First-principles data

| formula | space group | system | method | remark | result |
|---|---|---|---|---|---|
| gas-phase dissociative ionization e⁻ + AlHPh → AlPh + H⁺ + 2 e⁻ | - | - | ωB97M-V//ωB97X-D3(BJ) | not checked against measurements | 0 K thermochemical threshold energy 15.29 eV |
| AsH<sub>3</sub>/β-Si<sub>3</sub>N<sub>4</sub>(0001) with 6.0 F nm⁻² and 6.0 NH nm⁻² | - | molecular adsorption, coverage 0.67 nm⁻² | r²SCAN+rVV10 | - | Bader charge on the adsorbate (net, positive for electron loss) 0.05 e; adsorption-induced vacuum level shift -0.12 eV |
| tetragonal (P42/nmc) Hf0.5Zr0.5O2 with Cr on 12.5% of the cation sites and compensating vacancies on 3.12% of the O sites | - | stress-free, one quasi-random Hf14Zr14Cr4O62 cell | r2SCAN | not checked against measurements; the tetragonal cell is distorted, and is tetragonal only on average | direction-averaged optical permittivity 4.98 |
| bare GaP(110) | - | reaction Al (adatom) + Ga (top layer) → Al (top layer) + Ga (adatom) (an adatom's exchange into the top layer), 1.25 nm² simulation cell | r²SCAN+rVV10 | not checked against measurements | reaction energy -0.65 eV |
| amorphous form of Ga<sub>2</sub>O<sub>3</sub> | - | Ga atom (bonded to 5 O; 3.48 Å from the defect) at interstitial H (charge -1; as H on metal; nearest metals Ga at 1.6 Å, Ga at 2.4 Å, Ga at 2.6 Å, Ga at 2.9 Å and Ga at 2.9 Å) | LAK on r²SCAN geometries | such values missed their lab check; a learned potential made the glass; the structure isn't a minimum in HSE06; usually not the lowest form at this charge | NQCC C_Q for Ga-71 11.6 MHz |
| B2 RhGa | Pm-3m, No. 221 | r2SCAN-relaxed structure | LAK + Boltzmann transport with a constant mean free path | the same calculation in r2SCAN missed its lab check; the mean Hall coefficient's sign depends on the scattering that is assumed | ordinary R<sub>H</sub> at 295 K (low-field limit, negative if electron-like) -2.25 ×10⁻¹⁰ m³/C |
| gas-phase dissociation SiF4(py) → SiF4 + pyridine | - | py: pyridine | PBE0-D3(BJ)//ωB97X-D3(BJ) | not checked against measurements | dissociation energy at 0 K 0.40 eV |
| 4H-SiC | P63mc | Y on Si's site, 4H polytype, charge 0, spin 1/2, on the quasi-cubic site of Si, about Cs symmetry, nucleus: Y with 5 C at 2.20 to 2.91 Å, part of the defect, 2.23 Å from the atom with the most spin | PBEsol on HSE06 geometries | the isotropic part lacks core polarization | isotropic HFCC of ⁸⁹Y 5.71 MHz; ⁸⁹Y dipolar hyperfine coupling constant T (A∥ = A<sub>iso</sub> + 2T) -11.5 MHz |
| tungsten disilicide | I4/mmm, No. 139 | platinum impurity atoms dissolved, rich conditions defined by equilibrium with the elemental solids or by vacancy formation energies falling to zero, other intermetallic or compound phases disregarded | PBEsol on r²SCAN geometries | the same calculation in r2SCAN missed its lab check; may not be converged with the cell's size; this route is in doubt | equilibrium activation energy for diffusion by the W vacancy mechanism, relative to its most stable site (W-rich limit) 9.98 eV; activation energy for Si-vacancy-mediated diffusion at equilibrium under W-rich conditions, referenced to the most stable site 2.30 eV; activation energy for W-vacancy-mediated diffusion at equilibrium under Si-rich conditions, referenced to the most stable site 8.02 eV; equilibrium activation energy for diffusion by the Si vacancy mechanism, relative to its most stable site (Si-rich limit) 4.36 eV |
| gas-phase ion-pair formation e⁻ + 1-C6H12 → nPr⁺ (rearranged) + allyl⁻ + e⁻ | - | parent molecule: 1-hexene, allyl: allyl radical | r²SCAN-D4//ωB97X-D3(BJ) | not checked against measurements | 0 K thermochemical threshold energy 9.57 eV |
| interstitial H<sub>2</sub> molecule in a-InGaZnO of composition In:Ga:Zn = 1:4:1 | - | averaged over void-adjacent sites | HSE06 + transition-state theory with r²SCAN prefactors | a learned potential made the glass; not checked against measurements | log10 of the lowest-energy-barrier H<sub>2</sub> hop rate per second at 100 °C (charge 0) -3.2; log10 of the lowest-energy-barrier H<sub>2</sub> hop rate per second at 250 °C (charge 0) 1.3; log10 of the lowest-energy-barrier H<sub>2</sub> hop rate per second at 400 °C (charge 0) 3.7 |
| bulk AlN in the B4 (wurtzite) phase | - | unstrained | TASK on r²SCAN+rVV10 geometries | not checked against measurements | theoretical band gap E<sub>g</sub> 6.01 eV |
| gas-phase electron-impact dissociative ionization IrCl3(OH) + e⁻ → OH⁺ + IrCl3 + 2e⁻ | - | - | r²SCAN-D4//ωB97X-D3(BJ) | not checked against measurements | 0 K thermochemical threshold energy 15.82 eV |
| O adatom on clean In<sub>0.5</sub>Ga<sub>0.5</sub>As(110) | - | 0.69 adsorbates per nm² | ωB97M-V//r²SCAN+rVV10 | the same calculation in r2SCAN+rVV10 missed its lab check; the alloy is an ordered stand-in; a bond of the surface opens | energy of adsorption, negative when adsorption is favorable -4.48 eV; E<sub>ad</sub> referenced to 0.5 O<sub>2</sub> -1.81 eV |
| Ta at the Σ3 (111)[1-10] symmetric tilt grain boundary in bcc Mo | - | substituting for Mo, 2.91 solute atoms per nm² | r2SCAN | the solute's site lies off the boundary plane | minimum Ta-Mo internuclear distance 2.69 Å; Bader charge on the tantalum solute 0.66 e; change in grain boundary normal expansion with respect to the clean boundary 0.04 Å |
| N<sub>2</sub>H<sub>4</sub> on Ru(10-11) | - | - | detailed balance with unit sticking on optB88-vdW//rev-vdW-DF2 | the same calculation in rev-vdW-DF2 missed its lab check on binding energies | log₁₀ of the desorption rate coefficient in s⁻¹ at 200 °C -1.2; log₁₀ of the desorption rate coefficient in s⁻¹ at 300 °C 2.0; log₁₀ of the desorption rate coefficient in s⁻¹ at 400 °C 4.2 |